First-principles data

## a-ZrO2, reaction Zr-O + CH3OH → Zr-OCH3 + H-O of one molecule with one Zr-O bond, mean over 3 typical bonds
PBE0-D3(BJ) on r2SCAN+rVV10 geometries results
remark: the same calculation in r2SCAN+rVV10 missed its lab check on reaction energies; a learned potential made the glass; the search is unsure in glasses with a metal; many such bonds gave no path; at some sites the attacked bond doesn't fully break
ΔE_r with respect to the isolated gas molecule and the empty glass host (exothermic if < 0): 2.11 eV

## InAs (space group F-43m, No. 216), under a constant hydrostatic tension of 2 GPa, in tension along [100], other stresses relaxed, stress and strain counted from the hydrostatic state
r2SCAN meta-GGA results
transverse strain ε_⊥ orthogonal to [010] and the load under an applied tensile strain of 30%: -5.7 %
transverse strain ε_⊥ orthogonal to [010] and the load under an applied tensile strain of 32.5%: -6.2 %
transverse strain ε_⊥ orthogonal to [010] and the load under an applied tensile strain of 35%: -6.7 %
transverse strain ε_⊥ orthogonal to [010] and the load under an applied tensile strain of 37.5%: -7.5 %
transverse strain ε_⊥ orthogonal to [010] and the load under an applied tensile strain of 40%: -8.6 %

## fluorinated β-Ga2O3(010) with 2.9 terminal F and 8.7 μ-F per nm², surface Ga atom (bonded to 2 O and 2 F, and to Cl of the adsorbate; 1.2 Å below the adsorbate-free surface's top heavy atom) beside reacted HfCl4 (split into Cl3Hf (on F and Ga) and Cl (on Ga)), coverage 0.73 per nm²
PBEsol ΔSCF on r2SCAN+rVV10 geometries results
remark: its lab check passed, but had no case like this; the surface is metastable, as it has a lower form; other products may be lower
gallium 2p3/2 core-electron binding energy shift (ΔCEBE) from the same level in the substrate: 0.49 eV

## β-Si3N4(0001) slab with 6.0 NH2 and 6.0 NH surface sites per nm², reaction N-H* + YCp3 → N-Y(C5H5)2* + CpH (first ligand exchange), 1.50 nm² cell
HSE06-D3(BJ)//r2SCAN+rVV10 results
remark: not checked against measurements
adsorption energy prior to reaction (negative values indicate binding): -1.15 eV
energy of reaction ΔE_r (reactants and products both separated): 0.47 eV
reaction energy from separated reactants to separated products at the most favorable site found: 0.23 eV
net energy change for adsorption plus surface reaction, starting from separated reactants and excluding product desorption: -0.13 eV
desorption energy of the gas-phase product: 0.61 eV

## gaseous Mn(CF3)(CO)4, name: tetracarbonyl(trifluoromethyl)manganese
PBE0-D3(BJ)//ωB97X-D3(BJ) results
remark: not checked against measurements
ionization energy without geometry relaxation: 8.96 eV
vertical electron affinity: 1.77 eV
EA_adiab: 2.63 eV
vertical detachment energy (VDE) of the anion: 3.11 eV

## ZnSe, N_Se–V_Se complex, charge +1, atom: Zn with 1 N at 1.91 Å and 2 Se at 2.46 Å, 1.9 Å from the defect
r2SCAN ΔSCF results
remark: such values missed their lab check, which had only other elements
change in zinc 2p binding energy from its perfect-crystal value: 0.41 eV
Zn 2p BE shift due to initial-state effects, relative to the perfect lattice: 0.34 eV
ΔE_B(Zn 2p) due to final-state effects (vs. the pristine host): 0.07 eV

## amorphous In-Zn oxide (In:Zn = 1:2), O atom (neighbours Zn at 1.96 Å (which has 4 O), Zn at 1.98 Å (4 O), In at 2.14 Å (5 O), In at 2.46 Å (5 O); 3.73 Å from the defect) at an O vacancy (charge +2; the missing O was bonded to 5 Zn; nearest metals Zn at 2.0 Å, Zn at 2.1 Å, Zn at 2.1 Å, Zn at 2.5 Å and Zn at 2.5 Å)
r2SCAN meta-GGA results
remark: such values missed their lab check; a learned potential made the glass; includes a lasting rearrangement of the glass
NQCC C_Q for ¹⁷O: -1.29 MHz
η_Q: 0.70

## CH2CCHCCH on the Al-precovered (11.7 atoms nm⁻²), Al/Ir-terminated IrAl(110) surface, 1.02 nm² cell
rev-vdW-DF2 results
remark: the surface itself rearranges; an adsorbed state may be short-lived
d(C_ads–Al_surf), shortest: 1.99 angstrom
r_max(C–H), adsorbate-internal bonds: 1.11 angstrom
longest C-C bond length in the adsorbate: 1.46 angstrom

## germanium dangling bond back-bonded to three germanium atoms near the interface of GeO2 with Ge(001), 1.5 Å into the Ge from interface 2, total charge 0, reaction: Ge• + NH3 → Ge-NH2 + H
HISS + transition-state theory with a kT/h prefactor results
remark: one path at one site in one model; the bonds that change differ from those named; the released atom ends up bonded, not free; an end point may not be fully relaxed; may include a change elsewhere in the stack; not checked against measurements
log₁₀ of the forward reaction rate (s⁻¹) including zero-point energy at 125 °C: -1.9
log₁₀ of the forward reaction rate (s⁻¹) including zero-point energy at 400 °C: 4.4
log10 of the ZPE-corrected reverse rate constant in s⁻¹ at 125 °C: -3.1
log10 of the ZPE-corrected reverse rate constant in s⁻¹ at 400 °C: 3.7

## 4H-SiC (space group P6_3mc, No. 186), S_C–V_C complex, 4H polytype, charge +1, spin 1/2, on the hexagonal site of C and the quasi-cubic site of C, about Cs symmetry, nucleus: C with 4 Si at 1.87 to 1.90 Å, 1.88 Å from the atom with the most spin, mean of 2 alike
HSE06 hybrid DFT results
isotropic ¹³C hyperfine coupling constant: 24.5 MHz
¹³C anisotropic hyperfine parameter b (A∥ = a + 2b): 7.34 MHz
N↑ − N↓ in the atom's Voronoi cell: 0.069 electrons
s-orbital spin population in the atom's PAW sphere: 0.005 electrons
site-projected net spin of p character (PAW sphere): 0.038 electrons

## (Ga, Lu) co-doped layered hexagonal AlN with 16.7% Ga and 16.7% Lu on the cation sites, layers held flat, stress-free, one quasi-random Al32Ga8Lu8N48 cell
r2SCAN+rVV10 results
remark: not checked against measurements
a lattice parameter: 3.393 angstrom
unit-cell parameter c: 4.367 angstrom

## reaction HfHCpCl* → HfH(Cp)* + Cl* on Hf/N-terminated HfN(100)
RPBE//rev-vdW-DF2 results
remark: this method puts whole depositions too far uphill
ΔE of reaction with adsorbates at infinite separation: 0.30 eV

## Au(111) (clean surface), ordered monolayer of the alkyne C8H6 (R-C≡CH → RCC* + ½ H2, R = phenyl), 3.92 molecules per nm², 2 per cell
BEEF-vdW on rev-vdW-DF2 geometries results
remark: not checked against measurements; without the herringbone reconstruction
SAM formation energy per molecule vs the unfunctionalized surface and gas-phase precursor (negative if exothermic): 0.34 eV
substrate work function before coating: 5.39 eV

## clean (100) face of silicon with p(2×2)-ordered buckled dimers, band of the Si-N stretch of N bonded to two C and Si (mixed with the symmetric N-C stretch of CH3 bonded to N; one mode per cell) at the reacting site after the step SiMe3(NMe2) → SiMe3* + NMe2*, 1.2 nm² cell
GGA-PBEsol results
remark: the product may have lower forms
average interatomic distance in the bonds that stretch: 1.739 angstrom

## wurtzite AlN with Mg on 25% of the cation sites and Hf on 25% of the cation sites, with the dopants confined to every second basal plane, stress-free, Al24Mg12Hf12N48 cell, uniform polarization reversal through the layered hexagonal structure
DFT-LDA results
remark: not checked against measurements
barrier height for polarization switching: 28.2 meV per formula unit
total energy change on polarization reversal with the dopant configuration frozen: 0.0 meV per formula unit
½ΔP on switching, c-axis component: 112.2 μC/cm2

## hydroxylated α-cristobalite SiO2(101) (single silanols, 4.9 OH/nm²), loss peak (mostly the scissor of OH2 bonded to Mg) in the infrared difference spectrum (after less before, reacting groups only, field normal to the surface, 20 cm-1 line width) of the step Mg-O-H* + HfCl4 → Mg-O-HfCl3* + HCl (earlier: MgCp2 binds at O-H and loses Cp as CpH, then H2O replaces the grafted group's Cp with OH, releasing CpH), 1.6 nm² cell
r2SCAN+rVV10 results
remark: such values missed their lab check in r2SCAN+rVV10; other bonds also changed, which the equation doesn't show; the product may have lower forms
harmonic frequency: 1624 cm-1

## a-GeSe, reaction Ge-Ge + HCl → Ge-Cl + H-Ge of one molecule with one Ge-Ge bond, at the bond with the lowest transition state found
r2SCAN on r2SCAN+rVV10 geometries results
remark: barely checked against measurements; a learned potential made the glass; probably about 0.2 eV too low, to judge by coupled cluster on molecules; the molecule may have easier ways to react; the attacked bond doesn't fully break
transition-state energy above the molecule's lowest state beside the bond: 0.67 eV

## one H substituting for O in amorphous In-Sn-Zn oxide (In:Sn:Zn = 1:1:1)
HISS results
remark: a learned potential made the glass; not checked against measurements; in r2SCAN it would probably ionise first at some sites
standard deviation over sites of the lowest single-hop barrier, charge +1, from H on metal to a hydroxyl: 0.33 eV
site-to-site standard deviation of the lowest H hopping barrier, metal-to-metal hops, q = +1: 0.54 eV

## reaction Rh(CH2CHCH2)3(g) + AlH(CH3)2(g) → RhAl(s) + 11/3 CH3CHCH2(g)
CCSD(T) with measured sublimation enthalpies and rev-vdW-DF2's formation energy of the solid results
heat of reaction at 298 K (ΔH): -4.00 eV

## adsorbate-free Ru (0001) facet, C atom (bonded to H, 2 C and Pt) of intact adsorbed Pt(MeCp)Me3, coverage 0.99 per nm²
r2SCAN ΔSCF on r2SCAN+rVV10 geometries results
remark: its lab check passed, but had no case like this; partly dissociated, with a bond stretched by over 18%; at best metastable, as a reacted form is lower
E_B(C 1s) (E_F = 0, calibrated to one experimental line): 283.82 eV

## W on Mo's site in free-standing monolayer MoS2 (2H) under 4% biaxial tension
HSE06 hybrid DFT results
q at E_F = E_VBM + E_g/2: 0.00 e
only thermodynamically stable charge state: 0.00 e

## cubic SiC (3C, F-43m) with 3.12% of the carbon atoms replaced by beryllium (1.5×10²¹ cm⁻³), periodic array of neutral dopants, at the undoped r2SCAN lattice, site symmetry -42m, no spin-orbit coupling
TASK on r2SCAN geometries results
remark: not checked against measurements; another form is close in energy, and other methods may prefer it
doping-induced shift ΔE of the lowest sublevel of the split CB edge for minority-spin electrons: 0.080 eV
minority-spin spectral weight of the lowest CBM sublevel: 33 %
doping-induced conduction-band-edge shift ΔE_c for the second-lowest split component (minority spin): 0.158 eV
minority-spin spectral weight of the second-lowest CBM sublevel: 63 %

## first transition state in the aqueous cleavage of the Si-C bond of Si(OH)2F-CH3 (a cluster model of a low-k organosilicate) by OH⁻ with N(CH3)4⁺, 3 further explicit waters, etchant at 1 mol/L, its parts already together, associative path; at this point: Si-O forms
ωB97M-V/SMD//B3LYP-D4 results
Wiberg bond order between the central Si and the leaving C: 0.79
charge of the central Si in Knizia's intrinsic atomic orbital scheme: 1.85 e
leaving-carbon IAO charge: -0.94 e
Wiberg index of the developing Si···O bond: 0.18

## bilayer of α-In2Se3-type In2S3 (fourfold side up) on α-In2Se3-type In2S3 (fourfold side down) sliding from AbBcA BaCcB to AbBcA CbAaC stacking, at +4% biaxial strain, sites lettered from the bottom, anions in capitals
rev-vdW-DF2 results
remark: not checked against measurements
Frenkel-Kontorova shear soliton energy: 0.759 eV/nm
tensile-type domain boundary energy (Frenkel-Kontorova): 1.342 eV/nm
domain wall width w_tensile (FK model): 4.81 nm